Computed values

- SiO2 (amorphous, 1.4 free OH/nm²), one impact of a neutral 5 eV Cl atom, impacting along the normal, in-plane distances 0.34 Å from O (0.6 Å below the top) and 1.46 Å from Si (1.2 Å below the top), at 0 K, when the force on the projectile peaks: RPBE on r²SCAN geometries (remark: not checked against measurements; one trajectory, not a mean; a learned potential made the glass) potential energy (relative to the slab at rest and the projectile far away) 2.04 eV
- monolayer MoS2, one impact of a neutral 50 eV Ar atom, θi = 75° from the normal, impact parameters b1 = 1.18 Å and b2 = 0.63 Å (both top-layer S), Ts = 0 K, at F_max on the projectile: r²SCAN (remark: not checked against measurements; one trajectory, not a mean) potential energy (relative to the slab at rest and the projectile far away) 6.12 eV
- F-modified Si(100) (13.5 F nm⁻² added to the bare p(2×2) buckled-dimer reconstruction), one impact of a neutral 75 eV Ar atom, normal incidence, aimed at a point 0.1 Å from the middle of the widest gap between the top atoms, trajectory passing 1.44 Å from F 0.5 Å below the top and 0.89 Å from Si 3.5 Å below the top, slab at 0 K, at peak force on the projectile: r²SCAN (remark: not checked against measurements; one trajectory, not a mean) potential energy (relative to the slab at rest and the projectile far away) 33.19 eV
- initially bare monoclinic HfO2(-111), after adding 10.7 HF per nm², one impact of a neutral 25 eV Ar atom, impacting along the normal, in-plane distances 1.26 Å from H (0.3 Å below the top) and 1.79 Å from F (0.2 Å below the top), at 0 K, when the force on the projectile peaks: PBEsol on r²SCAN geometries (remark: not checked against measurements; one trajectory, not a mean) potential energy (relative to the slab at rest and the projectile far away) 8.95 eV
- p(2×1)-O/Mo(110) with O at 0.5 ML in 3-fold hollow sites, one impact of a neutral 25 eV Ar atom, normal incidence (polar angle 0°), impact parameter 0.1 Å to the highest atom (O), 0.10 Å to O 1.1 Å above the top and 1.65 Å to Mo at the top, slab temperature 0 K, at the force maximum on the projectile: r²SCAN+rVV10 on r²SCAN geometries (remark: not checked against measurements; one trajectory, not a mean) potential energy (relative to the slab at rest and the projectile far away) 11.29 eV